Simulation summary

Crystal	Symmetry	Method	Result
Sc4MgPtCu2	R-3m	r2SCAN	reflectance at 450 nm 40 %; reflectance at 550 nm 51 %; reflectance at 633 nm 51 %; reflectance at 650 nm 52 %
CaPd5In2	I4/mmm	r2SCAN	interband ε_2 at 0.5 eV 58; interband ε_2 at 0.75 eV 40; interband ε_2 at 1 eV 26; interband ε_2 at 1.25 eV 21; interband ε_2 at 1.5 eV 18; interband ε_2 at 2 eV 14